formula	symmetry	case	theory	maximum spin magnetic moment on a single atom [μ_B]
rhombohedral NaCeSe2	R-3m, No. 166	-	r2SCAN	0.991
trigonal RbGeVCl6	P312, No. 149	(11-20) surface, 6.5 Å film	HLE16	2.271
V4HfTiO10	Amm2	-	TASK	1.969
tetragonal YMnAu4	P4/mmm, No. 123	(110) surface, 5.0 Å film	HSE06	4.639